First-principles data

- BaGdZn3GaO7 (space group #186): r2SCAN meta-GGA (remark: has imaginary modes) most imaginary phonon frequency -80 cm-1, highest phonon frequency 687 cm-1
- Hg4Te2SeS (space group #121), hole transport: HSE06 with spin–orbit coupling Seebeck coefficient at 900 K (doping 1e+18 per cm³) -46 μV/K, Seebeck coefficient at 900 K (doping 1e+19 per cm³) 6 μV/K, Seebeck coefficient at 900 K (doping 1e+20 per cm³) 176 μV/K, Seebeck coefficient at 900 K (doping 1e+21 per cm³) 93 μV/K
- Sr5Ca3Te8 (space group R-3m): r²SCAN+rVV10 and r²SCAN mean longitudinal polar phonon 23 meV
- Cd3Te2S (space group #156): HSE06 with spin–orbit coupling undoped conductivity over relaxation time (600 K) 0.0030 ×10¹⁸ per Ω m s, undoped conductivity over relaxation time (900 K) 0.049 ×10¹⁸ per Ω m s